DFT-PBEsol gives Sr2TiNbO6 (P4/mmm) (-1.6% uniaxial strain along [001]) a near-Fermi-level density of states (DOS, window half-width ≈ 0.2 eV) of 0.193 states/eV per atom, a strain energy of 3.445 meV atom⁻¹ and a stress along the uniaxial loading direction (positive for tension) of -5.638 GPa. PET-OMAD-S (machine-learned potential) gives PtCu$_5$Al$_2$ intermetallic (R$\bar{3}$m, #166) a lowest zone-center optical phonon frequency (negative if imaginary) of 59.73 cm⁻¹. AM05 predicts that a sheet of GaInSeTe (+2.4% in-plane biaxial strain) has an electron band mass of 0.19 m_0. DFT-PBE gives In$_3$PSb$_2$ (P3m1, #156) a formation energy of -0.11 eV atom⁻¹. vdW-DF predicts that tetragonal Li2TiMoO6 (P4/mmm, No. 123) (at a pressure of 20 GPa) has a theoretical band-gap energy of 0.00 eV. PET-MAD-S 1.6 (machine-learned potential) predicts that AgCsFCl (P4/mmm, #123) (remark: without LO-TO splitting) has a highest phonon wavenumber at q = 0 (without LO–TO splitting) of 338 cm⁻¹. PET-OMAD-S (machine-learned potential) predicts that Si$_2$GeO$_6$ (C2, #5) (under uniaxial strain of +0.75% in the [100] direction) has a mean atomic volume of 13.2 Å3/atom. DFT-PBE gives cobalt iridium nickel silicide (CoIr$_2$NiSi$_4$) (Pm, #6) (at 12 gigapascals) a maximum distance from Si to its first-shell neighbors of 2.706 Å and a ΔV/V of -6.992 %. PBEsol+U predicts that ordered Zr$_{0.5}$Hf$_{0.5}$O$_2$ (I$\bar{4}$m2, #119) has a mean atomic volume of 14.1 Å3/atom. RPBE gives ordered Ta$_{1.5}$Nb$_{0.5}$O$_5$ (Cm, #8) (-0.75% (100) biaxial strain) (remark: doubtful) an electron band mass of 0.56 m_0. Experiment gives TaLiO3 (R3c) a smallest direct gap of 4.9 eV (298 K). DFT-HSE06 gives ferroelectric TaLiO$_3$ (R3c, #161) a theoretical smallest direct gap of 5.278 eV. DFT-PBEsol predicts that a sheet of WSe2 (on the lattice of WS2) has a conduction band minimum below the vacuum level of 3.57 eV. PBE+D3(BJ) predicts that CrO<sub>6</sub>Te (Pm, no. 6) has an avg. NN distance at the Te site (4 neighbors) of 1.903 Å. PET-MAD-S 1.6 (machine-learned potential) predicts that K2CdZnP2 (P-6m2) has a formation energy of -0.52 eV atom⁻¹. DFT-PBEsol gives a sheet of aluminum gallium selenide (AlGa$_5$Se$_6$) (-1.5% in-plane biaxial strain) (remark: doubtful) a valence band maximum below the vacuum level of 5.86 eV. rSCAN predicts that a sheet of TiSSe has a conduction band minimum below the vacuum level of 5.77 eV.